First-principles data

crystal & space group & system & functional & remark & result \\
\hline
Zr4NbNi5Sn5 & #160 & - & HSE06 & - & DOS near E_F (about ±0.4 eV) 0.209 states/eV per atom \\
LaCoAl6 & #123 & Zn substituting for Al (Zn_Al) (5-fold site), 1 in 24 & SCAN+rVV10 & - & DOS near E_F (about ±0.4 eV) 0.379 states/eV per atom \\
Hf2NiAl3 & R-3m & neutral Hf vacancy, 24-atom cell & HSE06 & - & DOS near E_F (about ±0.4 eV) 0.490 states/eV per atom \\
Ag4GeSb3Te8 & R-3m & - & HISS & - & DOS near E_F (about ±0.4 eV) 0.209 states/eV per atom \\
TiNbWRu & Pmmm & - & LDA & - & DOS near E_F (about ±0.4 eV) 0.629 states/eV per atom \\
HfSe3 & #11 & Mg substituting for Hf (Mg_Hf), 1 in 8 & r2SCAN+rVV10 & doubtful & DOS near E_F (about ±0.4 eV) 0.239 states/eV per atom \\
1T-TaS2 & P-3m1 & - & rVV10 & - & DOS near E_F (about ±0.4 eV) 0.491 states/eV per atom \\
Ti4Cu2O & Fd-3m & Cr substituting for Ti (6-fold site), 1 in 16 & HSE06 & - & DOS near E_F (about ±0.4 eV) 0.389 states/eV per atom; spin polarization around the Fermi energy 9.32 %; total magnetic moment per cell 12.61 μB; highest spin magnetic moment among all atomic sites 3.486 μB \\
HfTaNbN3 & #156 & neutral Ta vacancy (V_Ta) (site 2 of 2), 48-atom cell & PBEsol & - & DOS near E_F (about ±0.4 eV) 0.285 states/eV per atom \\
LuFe4B & #191 & C substituting for B (C_B), 1 in 6 & r2SCAN & - & DOS near E_F (about ±0.4 eV) 0.491 states/eV per atom; spin polarization around the Fermi energy -28.34 %; total magnetic moment per cell 50.72 μB; highest spin magnetic moment among all atomic sites 2.804 μB \\
ZrPt7Ge2 & Fmmm & Fe substituting for Pt (10-fold site), 1 in 21 & r2SCAN & - & DOS near E_F (about ±0.4 eV) 0.301 states/eV per atom; spin polarization around the Fermi energy -7.82 %; total magnetic moment per cell 2.386 μB; highest spin magnetic moment among all atomic sites 2.835 μB \\
Cs2HgF6 & #225 & neutral Cs self-interstitial (Cs_i), 36-atom cell & LDA & - & DOS near E_F (about ±0.4 eV) 0.553 states/eV per atom \\